When MoSeTe (space group P-3m1, no. 164) is calculated with r2SCAN+D3(BJ), the electron effective mass is 0.59 m_0.

When a 2D sheet of WMoO6 (space group Pm, no. 6) (2 monolayers) is calculated with DFT (LDA), the electron effective mass is 0.49 m_0.

We ran DFT-PBEsol on Ag2Al2Se3S (space group C2, no. 5) and found that its electron effective mass is 0.15 m_0.

When Zn3CdS2Se2 (space group Fmm2, no. 42) is calculated with PBE+D3(BJ)+U, the electron effective mass is 0.13 m_0.

When KNa3In4Te8 (space group P422, no. 89) is calculated with DFT-PBEsol, the electron effective mass is 0.21 m_0.

We ran DFT-PBE on SnGe2SeTe2 (space group P3m1, no. 156) and found that its electron effective mass is 0.21 m_0.

When GaSBr (space group Pmmn, no. 59) is calculated with DFT (LDA) (remark: doubtful), the electron effective mass is 0.62 m_0.

When a 2D sheet of SnO2 (space group P63mc, no. 186) (5 monolayers) is calculated with DFT (LDA), the electron effective mass is 0.26 m_0.